1. +2%-strained Cu(100) surface at 325 K under an incident Cu flux of 0.1 ML/s: PBE barriers and bonds in kinetic Monte Carlo log₁₀ of the island number density in cm⁻² 12.94, relative exposed seed area (1 ML deposited) 6.44 %
2. Rh-on-Rh(100) growth (substrate temperature 490 K, deposition rate 0.03 ML/s): PBE barriers and bonds in kinetic Monte Carlo log₁₀ of the island number density in cm⁻² 12.84, relative exposed seed area (1 ML deposited) 12.3 %
3. Au on Pd(100) at +2% strain, at 325 K and 0.001 ML/s: PBE barriers and bonds in kinetic Monte Carlo log₁₀ of the island number density in cm⁻² 12.23, relative exposed seed area (1 ML deposited) 1.01 %